- amorphous GaZnO_x (Ga/Zn = 2/1), O atom (neighbours Ga at 1.85 Å (which has 4 O), Ga at 1.86 Å (4 O), Zn at 1.99 Å (4 O)), no defects, quench #8, broadening = 1 eV, energy calibrated to expt. ZnO peak: LAK with a full core hole on r²SCAN geometries (remark: such values missed their lab check; a learned potential made the glass) onset of the O K-edge absorption (where the cross-section reaches 0.25 Mb) 532.33 eV, centroid of the O K-edge absorption (over 528 to 548 eV) 538.56 eV, peak energy of the O K-edge absorption (1st of 2 peaks) 534.0 eV, peak energy of the O K-edge absorption (2nd of 2 peaks) 540.2 eV
- the reaction Ta(CH3O)5(NH2)* → Ta(CH3O)5* + NH2* on N-terminated ε-TaN(10-11): r²SCAN+rVV10//rev-vdW-DF2 (remark: the same calculation in rev-vdW-DF2 missed its lab check) activation barrier from the adsorbed reactant 0.30 eV